[DFT-PBE] ZrTiN2Cl2 (Pmm2) (remark: doubtful): hole effective mass (harmonic mean over directions) = 0.447 mₑ